Simulation summary

We ran r2SCAN+rVV10 on amorphous In32Zn30Zr23Hf15 oxide (remark: a learned potential made the glass) and found that its harmonic phonon specific heat at 100 K is 0.172 J/g·K, its harmonic phonon specific heat at 150 K is 0.252 J/g·K, its harmonic phonon specific heat at 200 K is 0.313 J/g·K, its harmonic phonon specific heat at 250 K is 0.356 J/g·K, its harmonic phonon specific heat at 300 K is 0.387 J/g·K and its harmonic phonon specific heat at 400 K is 0.425 J/g·K. We ran r2SCAN+rVV10 on glassy C-B (39 at.% B, balance C, mass density 3.122 g cm⁻³) (remark: a learned potential made the glass; the glass is under strong stress; this method failed its lab check; its conductivities tend to be low) and found that its 100 K thermal conductivity by the Allen-Feldman (AF) method is 0.462 W/mK, its 150 K thermal conductivity by the Allen-Feldman (AF) method is 0.912 W/mK, its 200 K thermal conductivity by the Allen-Feldman (AF) method is 1.37 W/mK, its 250 K thermal conductivity by the Allen-Feldman (AF) method is 1.78 W/mK, its 400 K thermal conductivity by the Allen-Feldman (AF) method is 2.64 W/mK and its 500 K thermal conductivity by the Allen-Feldman (AF) method is 2.97 W/mK. We ran r2SCAN+rVV10 on glassy Si0.475C0.163N0.362:H (20 at.% H, mass density 2.526 g cm⁻³) (remark: a learned potential made the glass) and found that its modulus of elasticity is 182.291 GPa, its average bond distance is 1.818 Å, its formation energy relative to the pure elements is -0.511 eV atom⁻¹ and its pressure P is -3.542 GPa. When glassy SiBON (22 at.% Si, 18 at.% B, 37.8 at.% O and 22.2 at.% N) is calculated with r2SCAN+rVV10 (remark: a learned potential made the glass), the longitudinal sound velocity is 7.09 km/s and the S-wave velocity is 3.98 km/s. When a-Zr-Ta-Si (25 at.% Ta and 20 at.% Si, balance Zr) is calculated with r2SCAN (remark: a learned potential made the glass), the electrical resistivity at 300 K from the Kubo-Greenwood formula is 182 micro-ohm cm. We ran r2SCAN on a-Fe-B-Zr (15 at.% B and 5 at.% Zr, balance Fe) (remark: a learned potential made the glass) and found that its harmonic phonon specific heat at 100 K is 0.230 J/g·K, its harmonic phonon specific heat at 150 K is 0.323 J/g·K, its harmonic phonon specific heat at 200 K is 0.377 J/g·K, its harmonic phonon specific heat at 250 K is 0.410 J/g·K, its harmonic phonon specific heat at 300 K is 0.432 J/g·K and its harmonic phonon specific heat at 400 K is 0.456 J/g·K. When Ge replacing La (Ge_La) in glassy LaAlO3 (mean over sites, Fermi level at the valence band's top, against Ge and double hcp La) is calculated with r2SCAN (remark: the same calculation in HSE06 failed its lab check; a learned potential made the glass), the E_f (q = +1) is 3.23 eV, the E_f (q = 0) is 6.08 eV and the E_f (q = -1) is 7.73 eV. When glassy silicon yttrium oxide (Si0.7Y0.3O1.85) is calculated with r2SCAN+rVV10 (remark: a learned potential made the glass), the Cahill-Watson-Pohl minimum thermal conductivity at T = 300 K is 1.0 W/mK, the high-temperature amorphous limit of thermal conductivity (Cahill–Pohl) is 1.1 W/mK, the longitudinal sound velocity is 5.54 km/s and the S-wave velocity is 3.09 km/s. We ran r2SCAN+rVV10 on glassy indium tin silicon oxide (In0.45Sn0.34Si0.21O1.775) (remark: a learned potential made the glass) and found that its mass per unit volume is 5.867 g/cm^3, its modulus of elasticity is 109.445 GPa, its average cation coordination number is 5.427, its average bond distance is 2.044 Å and its formation energy relative to the pure elements is -2.030 eV atom⁻¹. When glassy aluminum barium silicon oxide (Al0.67Ba0.23Si0.1O1.435) is calculated with r2SCAN (remark: a learned potential made the glass), the total dielectric constant (electronic + ionic) is 9.488. We ran r2SCAN+rVV10 on glassy Te-Sb-Ge (36 at.% Sb and 10 at.% Ge, balance Te) (remark: a learned potential made the glass) and found that its volumetric mass density is 5.78 g/cm^3. When amorphous Ta55Al25La13Si7 oxide is calculated with r2SCAN+rVV10 (remark: a learned potential made the glass; this method failed its lab check; its conductivities tend to be low), the 600 K thermal conductivity by the Allen-Feldman (AF) method is 0.834 W/mK. When glassy zirconium lanthanum oxide (Zr0.54La0.46O1.77) is calculated with r2SCAN+rVV10 (remark: a learned potential made the glass), the volumetric mass density is 5.82 g/cm^3. We ran r2SCAN+rVV10 on glassy S-Ge-Te (26 at.% Ge and 16 at.% Te, balance S) (remark: a learned potential made the glass) and found that its optical dielectric constant is 5.40 and its static dielectric constant (electronic + ionic) is 7.67. We ran r2SCAN on glassy zinc gallium silicon oxide (Zn0.63Ga0.22Si0.15O1.26) (remark: a learned potential made the glass) and found that its total dielectric constant (electronic + ionic) is 10.887. When glassy niobium silicon oxide (Nb0.55Si0.45O2.275) is calculated with r2SCAN+rVV10 (remark: a learned potential made the glass; the cells have voids), the volumetric mass density is 3.30 g/cm^3.